Simulation summary

The reaction Si-N + HF → Si-F + H-N of one molecule with one Si-N bond in amorphous Si₃₆N₂₂C₂₈H₅₄ (SiCN:H, [H] = 39 at.%) (one bond selected for low product energy, r = 1.79 Å, CN(attacked Si) = 4 N, CN(leaving N) = 3 Si, angles to the bond at the leaving atom 112° and 127°) was studied in r²SCAN+rVV10 (remark: the glass is a bond-switching model), where its calculated band gap Eg at Γ of the pristine host (no molecule present) equals 3.89 eV.